First-principles data

SevenNet-0 (machine-learned potential) run on Na3NbO8 (I-42m, no. 121) finished: lowest zone-center optical phonon frequency (negative if imaginary) = -55.50 cm^-1